Simulation summary

Q: What does PBEsol ΔSCF on r2SCAN+rVV10 geometries give for a surface Si atom (bonded to 3 Ge, and to O of the adsorbate; 3.2 Å below the adsorbate-free surface's top heavy atom) beside reacted O2 (split into 2 × O (on Si)) on chlorine-passivated Si0.5Ge0.5(100)-2×1 surface (one Cl on each dimer atom) (surface coverage 0.82 nm⁻²) (remark: one random arrangement of the alloy; other products may be lower)?
A: The core-level Si 2p3/2 binding energy (from the vacuum level of the adsorbate-free surface, calibrated to one measured line) is 105.98 eV and the core-level Si 2p3/2 binding-energy shift (relative to the substrate's own line) is 0.62 eV.

Q: What does DD-RSH-CAM give for Ir on Ge's site in cristobalite-like GeSe2 (I-42d) (remark: a further charge may be stable)?
A: The highest stable charge is 1 e.

Task: estimate the r2SCAN result for an O atom (bonded to 1 In and 2 Zn at 1.92 to 2.15 Å) in amorphous In-Zn oxide (In:Zn = 1:2) (defect-free, quenched sample 7) (remark: such values missed their lab check; a learned potential made the glass).
Answer: quadrupole coupling C_Q of ¹⁷O 4.47 MHz and field-gradient asymmetry η 0.43

Task: estimate the PBEsol result for magnesium- and titanium-codoped wurtzite Al0.67Sc0.33N, with 4.17% and 4.17% of cation sites occupied, respectively (σ = 0, Al28Sc16Ti2Mg2N48 SQS (one configuration), lowest path found for P reversal of 48 f.u., no constraint on the path) (remark: not checked against measurements).
Answer: switching barrier 21.6 meV per formula unit

Task: estimate the PBEsol result for the band of the O-H stretch of OH bonded to Hf (one mode per cell) at the reacting site before the step O-H* + MoOCl4 → O-MoOCl3* + HCl on hydroxylated monoclinic HfO2(-111) with terminal and bridging OH densities of 2.3 and 2.3 nm⁻² respectively (cell area 1.3 nm²) (remark: not checked against measurements; other bonds also changed, which the equation doesn't show; rough, from few k-points).
Answer: infrared intensity (per cell, summed over both in-plane directions) 9.9 km/mol

Task: estimate the optB88-vdW//rev-vdW-DF2 result for the reaction Mo(cyclo[CCHCHCHCH])(Cp)* → Mo(Cp)* + cyclo[CCHCHCHCH]* on Si-terminated Mo5Si3(110) (remark: this method puts whole depositions too far uphill).
Answer: reaction energy (each species adsorbed separately) -0.01 eV

Task: estimate the r2SCAN result for Ar at an interstitial site (Ar_i) in ζ-Nb2O5 (remark: the guest may have taken a host atom's site).
Answer: distance from the Ar atom to its nearest neighbour, O (charge +3) 2.53 Å and distance from the Ar atom to its nearest neighbour, O (charge +2) 2.51 Å

Task: estimate the r2SCAN result for a V_O–H complex near the interface of Al2O3 with As-terminated GaAs(001) (in amorphous Al2O3, 1.8 Å from interface 1, where the upper (001) face of GaAs, terminated by As, meets Al2O3) (remark: one site in one model; a metastable level in HSE06; the glass itself may hold the carrier; its depth differs with its charge; the same calculation in HSE06 missed its lab check).
Answer: transition level above valence band of GaAs (+1/0) 0.71 eV

Task: estimate the r2SCAN+rVV10 result for the band of the antisymmetric C-H stretch of CH3 bonded to C (4 modes per cell) at the reacting site after the step Ru(dmbd)(CO)3 → Ru(dmbd)(CO)2* + CO (dmbd = 2,3-dimethylbutadiene) on β-Si3N4(0001) with 6.0 NH2 and 6.0 NH per nm² (1.5 nm² cell) (remark: such values missed their lab check in r2SCAN+rVV10; the product may have lower forms).
Answer: harmonic wavenumber (intensity-weighted mean) 3089 cm-1, anharmonic wavenumber (Morse estimate) 2961 cm-1 and harmonic wavenumber with D in place of H 2285 cm-1

Task: estimate the HSE06 ΔSCF on r2SCAN+rVV10 geometries result for a Cl atom (bonded to Mo; Cl-Mo 2.27 Å) of intact adsorbed MoOCl4 on 2×1-reconstructed Si(100) slab with both atoms of every dimer singly H-terminated (surface coverage 0.85 nm⁻²) (remark: its lab check passed, but had no case like this; partly dissociated, with a bond stretched by over 18%; at best metastable, as a reacted form is lower; a bond of the surface opens).
Answer: core-level Cl 2p3/2 binding energy (from the vacuum level of the adsorbate-free surface, calibrated to one measured line) 203.04 eV

Q: What does r2SCAN+rVV10 give for GeH4 on GaN(0001) where each top Ga atom carries either OH (three in four) or H2O (one in four) (associative (non-dissociative) adsorption at 0.95 nm⁻²) (remark: not checked against measurements; the slab has an unscreened polarization field; the surface is metastable, as it has a lower form)?
A: The adsorption energy (negative if bound) is -0.22 eV.

Task: estimate the r2SCAN on HSE06 geometries result for Li substituting for Al neighboring Hf substituting for Al (Li_Al–Hf_Al) in wurtzite AlN (charge 0, spin 1/2, about C1 symmetry, nucleus: Al with 4 N at 1.87 to 1.89 Å, 1.89 Å from the atom with the most spin, the higher in isotropic coupling's size of 2 such) (remark: the isotropic part lacks core polarization).
Answer: isotropic ²⁷Al hyperfine coupling a -28.8 MHz and axial ²⁷Al hyperfine coupling b (A∥ = a + 2b) 0.92 MHz

Task: estimate the HSE06 result for N-doped amorphous Ga-Zn-O (one N_O, Ga:Zn = 1:2) (site-averaged value) (remark: a learned potential made the glass; not checked against measurements, and a related check on crystals missed; a single hole may be bound too weakly).
Answer: transition level below conduction band (+1/0) 1.38 eV, transition level below conduction band (0/-1) 1.13 eV, transition level above valence band (+1/0) 1.38 eV and transition level above valence band (0/-1) 1.63 eV

Q: What does LDA give for monoclinic (P21/c) Hf0.5Zr0.5O2 with Si on 3.12% of the cation sites and uncompensated vacancies on 3.12% of the O sites (stress-free, one quasi-random Zr16Hf15SiO62 cell) (remark: not checked against measurements)?
A: The energy relative to the polar Pca21 phase is -23.3 meV per formula unit.

Q: What does r2SCAN+rVV10 give for HBr adsorbed on GaAs(100)-(2×2), ending in As dimers with one H each (coverage 0.78 per nm², intact) (remark: not checked against measurements)?
A: The adsorption energy (negative if bound) is -0.37 eV.

Q: What does PBEsol give for the band of the Si-O stretch of OH bonded to Hf and Si (one mode per cell) at the reacting site before the step O-HfCl3* + MeOH → O-HfCl2(OMe)* + HCl (earlier: HfCl4 binds at O-H and loses Cl as HCl) on OH-terminated α-cristobalite SiO2(101) with 4.9 single Si-OH groups per nm² (cell area 1.6 nm²) (remark: not checked against measurements; less sure, as it couples to atoms that were held)?
A: The infrared intensity (per cell, field normal to the surface) is 47 km/mol.